DFT results

EV93 run on tetragonal Mg₆CuZn [I4/mmm], (100) surface plane, 11.0 Å thin film finished: work function φ = 3.6 eV
r2SCAN+rVV10 run on trigonal Ni₂Cu₇ [P3̄1m], (101̄0) surface plane, 15.0 Å thin film finished: work function φ = 4.4 eV
optB88-vdW run on ScRuIn, (101̄0) slab, ~11 Å thick, indexed on the ordered crystal's axes, outermost In replaced by Cd finished: work function φ = 4.3 eV
MS1 run on Sr₅MgIn₄, (110) slab, around 9 angstroms thick, outermost indium swapped out for mercury finished: work function φ = 2.8 eV
HSE06 run on tetragonal Al₄Si [I4/m], (110) surface plane, 13.2 Å thin film finished: work function φ = 4.2 eV
r2SCAN run on tetragonal BaMg₂AuZn [I4mm], (100) surface plane, 6.7 Å thin film finished: work function φ = 3.1 eV
LDA run on rhombohedral VMoMnFeAl [R3m], (112̄0) surface plane, 8.1 Å thin film finished: work function φ = 5.0 eV
PBEsol+D3(BJ) run on rhombohedral Ba₄Zn₂In [R3̄m], (101̄1) surface plane, 9.8 Å thin film finished: work function φ = 2.2 eV